DFT results

When the (001) facet of LaPt₂Ge (Pnma, orthorhombic) (film thickness 8.8 Å) is calculated with r2SCAN+SOC, the electronic density of states near the Fermi level (within about 0.2 eV) is 0.339 states/eV per atom.
When the (112̄0) facet of CaLaPt₄In₂ (P6̄m2, hexagonal) (film thickness 4.6 Å) is calculated with HISS, the electronic density of states near the Fermi level (within about 0.2 eV) is 0.482 states/eV per atom.
When CoAl (P3m1, trigonal) is calculated with r2SCAN+rVV10, the electronic density of states near the Fermi level (within about 0.2 eV) is 0.534 states/eV per atom, the spin polarisation in the vicinity of the Fermi level is -40.43 % and the maximum spin magnetic moment on a single atom is 1.777 Bohr magnetons.
When the (001) facet of V₃Cr₂ (I4/mmm, tetragonal) (film thickness 14.5 Å) is calculated with optB86b-vdW, the electronic density of states near the Fermi level (within about 0.2 eV) is 1.104 states/eV per atom.